First-principles data

Q: What does SevenNet-0 (machine-learned potential) give for Co7Ni in Fm-3m?
A: The Voigt–Reuss–Hill shear modulus is 56.90 GPa, the Hill-averaged Young's modulus is 151.5 GPa, the C11 is 197.0 GPa, the C12 is 126.6 GPa, the C44 is 78.53 GPa and the Poisson's ratio from the Hill-averaged bulk and shear moduli is 0.332.

Task: estimate the HSE06 result for Mo3NbW2Ag2 in Pmm2 (at 3 GPa) (remark: doubtful: it relaxed to a cell whose proportions differ from the given one's by over 8%).
Answer: cell volume per atom 16.3 Å³/atom

Task: estimate the HSE06+D3(BJ) result for Sr2TeCl2 in P-3m1.
Answer: cell volume per atom 30.6 Å³/atom

Task: estimate the MACE-MPA-0 (machine-learned potential) result for Au5Al in Pmmn.
Answer: B_0 127 GPa

Task: estimate the r2SCAN+rVV10 result for Si2H12B2N2 in P21/c.
Answer: cell volume per atom 9.1 Å³/atom

Task: estimate the Stillinger-Weber (force field) result for Cd5HgS3Te3 in Cm (under biaxial strain of +0.8% in the (001) plane).
Answer: cell volume per atom 29.4 Å³/atom

Task: estimate the PBEsol result for CoNiV2As4 in P-3m1.
Answer: ΔH_f -0.41 eV atom⁻¹

Q: What does PBEsol give for HfCuF6 in R-3?
A: The lattice constant a is 5.419 Å, the lattice constant c is 13.84 Å, the mass per unit volume is 5.038 g/cm³ and the mean NN distance is 1.991 Å.

Task: estimate the mBEEF result for Cd2SiTe4 in I-42m.
Answer: ΔH_f -0.35 eV atom⁻¹

Q: What does PET-MAD-S 1.6 (machine-learned potential) give for Hf3Zr3RhSb2 in P-62m?
A: The C44 is 65.91 GPa, the Poisson's ratio from the Hill-averaged bulk and shear moduli is 0.294, the longitudinal sound velocity v_l (polycrystalline) is 4.326 km s⁻¹, the S-wave velocity of the polycrystalline material is 2.337 km s⁻¹ and the Debye temperature from elastic constants is 279.5 K.

Q: What does PBEsol give for Fe2GaSi in P4/mmm?
A: The lattice constant a is 2.771 Å, the lattice constant c is 5.666 Å, the mass per unit volume is 7.997 g/cm³ and the mean NN distance is 2.392 Å.

Task: estimate the LDA result for Tl2NiCl5 in I4mm (remark: doubtful: it includes the strain energy of another functional's geometry).
Answer: ΔH_f -0.89 eV atom⁻¹

Q: What does PET-OMAD-S (machine-learned potential) give for Sc4Ir2Tl in R-3m?
A: The Voigt–Reuss–Hill shear modulus is 36.62 GPa, the Hill-averaged Young's modulus is 99.06 GPa, the C11 is 157.6 GPa, the C12 is 104.4 GPa, the C13 is 83.08 GPa and the C33 is 153.6 GPa.

Q: What does LDA give for MnFe3C4 in Pmm2 (at the lattice parameters of MnFe3B4) (remark: doubtful: a control may not isolate what it is meant to, or may not be quite as described)?
A: The net magnetic moment μ is 0.24 Bohr magnetons per atom.

Task: estimate the PBEsol result for Sc4AlSiNO8 in P2_1/c (at the lattice parameters of Y4AlSiNO8).
Answer: mean NN distance 1.863 Å and average distance from the Sc site to its first coordination shell 2.309 Å

Q: What does PBEsol give for bct tin in I4/mmm?
A: The Debye temperature from elastic constants is 150.3 K.
Measurements on Sn (phase not stated) find a Debye temperature of 195 K (calorimetric, low-temperature limit).